Calculated properties

When MnCo2Pt8 (space group C2/m) is calculated with r2SCAN, the shear modulus is 82.4 GPa, the Young's modulus is 220 GPa, the Poisson ratio is 0.34, the density is 17.9 g/cm³, the hydrostatic bulk modulus is 225 GPa and the universal anisotropy index is 0.76.
When HfRhIrSn (space group I-4m2) is calculated with r2SCAN, the shear modulus is 82.8 GPa, the Young's modulus is 220 GPa, the Poisson ratio is 0.33, the density is 14.6 g/cm³, the hydrostatic bulk modulus is 211 GPa and the universal anisotropy index is 0.66.
We ran r2SCAN on Y3RhPt2InGe2 (space group Amm2) and found that its shear modulus is 46.7 GPa, its Young's modulus is 124 GPa, its Poisson ratio is 0.33, its density is 9.44 g/cm³, its hydrostatic bulk modulus is 119 GPa and its universal anisotropy index is 0.76.
When MgPd3Ga2 (space group P4/mmm) is calculated with r2SCAN, the shear modulus is 38.8 GPa, the Young's modulus is 106 GPa, the Poisson ratio is 0.36, the density is 8.93 g/cm³, the hydrostatic bulk modulus is 128 GPa and the universal anisotropy index is 2.1.